First-principles data

ordered MoS1.5Te0.25Se0.25, nanosheet | r2SCAN (remark: doubtful: it includes the strain energy of another functional's geometry) | ΔE_mix vs. isostructural 2D Mo2S3Se and 2D Mo2S3Te: -1.096 meV per atom